{"compound": "Ti2GaP3", "space_group": "P-6m2", "method": "LDA", "remark": "doubtful", "density of states within about 0.2 eV of the Fermi level [states/eV per atom]": 0.334}
{"compound": "CdBe4S5", "space_group": "I-4m2, no. 119", "method": "PBEsol", "density [g/cm³]": 3.212, "mean distance to the nearest neighbour [Å]": 2.148, "lattice constant a [Å]": 3.515, "lattice constant c [Å]": 25.84, "mean distance from the Be site to its 4 nearest neighbours [Å]": 2.115}
{"compound": "VTaO5", "space_group": "Pm, no. 6", "system": "under 4.5 GPa", "method": "r2SCAN", "hole mass (harmonic mean over directions) [m_e]": 1.862}
{"compound": "TlInPt", "space_group": "F-43m, no. 216", "method": "PET-OMAD-S (machine-learned potential)", "longitudinal speed of sound in a polycrystal [km/s]": 2.994, "transverse speed of sound in a polycrystal [km/s]": 1.228, "elastic Debye temperature [K]": 146.6}
{"compound": "Li5F3Cl2", "space_group": "R-3m, no. 166", "system": "under 6 GPa", "method": "r2SCAN", "mean electron mass [electron masses]": 0.77}
{"compound": "GaInY2O6", "space_group": "P-6m2, no. 187", "system": "+3% biaxial strain parallel to (0001)", "method": "SCAN", "theoretical smallest direct gap [eV]": 3.161}
{"compound": "GaIn3Cu4O8", "space_group": "P-3m1, no. 164", "method": "MACE-MPA-0 (machine-learned potential)", "lowest optical phonon at the zone centre (negative if imaginary) [cm⁻¹]": 23.08}
{"compound": "MoS2", "system": "sheet, +1.6% uniaxial strain in its plane, at right angles to a shortest lattice vector, other dimensions held", "method": "LDA", "energy relative to the unstrained cell [meV/atom]": 3.243, "uniaxial stress, positive in tension [N/m]": 2.237}